* Na₂PdP (Cmcm, orthorhombic): r2SCAN+rVV10 min. optical phonon freq. (Γ point) 48 cm^-1, maximum phonon frequency ω_max at the Gamma point (no NAC) 355 cm^-1